We ran evGW0@PBEsol on SrS3 (space group No. 113) and found that its calculated Eg^dir is 2.889 eV.

We ran HISS on a (001) slab of BaMgS2 (about 9 Å thick (on the ordered crystal's own axes)) and found that its calculated Eg^dir is 3.543 eV.

We ran HSE06 on Al4PAsSb2 (11-20) (space group No. 156) (8.3 Å film) and found that its calculated Eg^dir is 1.834 eV.

We ran HSEsol+SOC on LiLa2SbO6 (0 1 0) (space group No. 14) (5.7 Å film) and found that its calculated Eg^dir is 3.989 eV.

We ran HSE06 on BaLaS2F (space group No. 129) and found that its calculated Eg^dir is 1.327 eV.

We ran HSE06 on the (100) surface of Ba2CaB2S6 (space group C2/m) (14.9 Å film) and found that its calculated Eg^dir is 3.051 eV.

As measured, Al0.5In0.5N (alloy, wurtzite, P63mc) has an optical gap of 2.56 eV (film, sputtered on sapphire, degenerate n-type 10^20-10^21 cm-3, Burstein-Moss shifted). We ran HSE06 on InAlN2 (1 0 0) (space group No. 33) (8.6 Å film) and found that its calculated Eg^dir is 2.278 eV.

When a (001) slab of In2HfO5 (about 11 Å thick (on the ordered crystal's own axes)) is calculated with HSE06, the calculated Eg^dir is 3.598 eV.

We ran SCAN+rVV10 on PdSnS (0 0 1) (space group No. 198) (6.1 Å film) and found that its calculated Eg^dir is 0.525 eV.

When CaMg5P4 (11-20) (space group No. 164) (6.3 Å film) is calculated with HSE12s, the calculated Eg^dir is 1.601 eV.

When Sr2AlGeP (space group No. 11) is calculated with HSE06, the calculated Eg^dir is 1.172 eV.

We ran HSE06 on Ga2Al3P4As (0 1 0) (space group No. 44) (3.9 Å film) and found that its calculated Eg^dir is 2.894 eV.